Simulation summary

At the HSE06 level, CoNiAl2 (P4/mmm, No. 123) (lattice parameters set to CoNiZn2 values) shows a computed electronic band gap of 0.00 eV.
At the HISS level, Ti2ZrNi (P4/mmm, No. 123) shows a computed electronic band gap of 0.00 eV.